Simulation summary

Within LDA on r2SCAN+rVV10 geometries, a freestanding rutile-type TiO2 (P42/mnm) nanosheet with (110) faces and a thickness of 6 cation layers (unpassivated slab, 2×1 in-plane supercell, 1 Ge in place of Ti per 38 Å², dopants in the second cation plane) (remark: not checked against measurements) is found to have a solution energy (taking up rutile GeO2 and giving off rutile TiO2) of 0.333 eV per Ge and a change in E_vac(dopant side) − E_vac(far side) due to doping of -0.03 eV.